Simulation summary

Formula; Symmetry; Functional; Small-sphere absorption in water over the 400–700 nm range [μm²/μm³]; Small-sphere absorption in water over the 700–1350 nm range [μm²/μm³]
In2Rh4LaCa; P-6m2; r²SCAN; 17; 5.2